Calculations on KPdF4 (P21/c) with r²SCAN yield a net spin moment of 0.00 μB per atom.